{"compound": "Al", "space_group": "Fm-3m", "system": "in compression along [110], other stresses relaxed", "method": "r2SCAN meta-GGA", "remark": "past the first instability in r2SCAN", "shortest Al-Al distance among the unstrained crystal's neighbours, at the first peak of stress [Å]": 2.12, "longest Al-Al distance among the unstrained crystal's neighbours, at the first peak of stress [Å]": 3.16}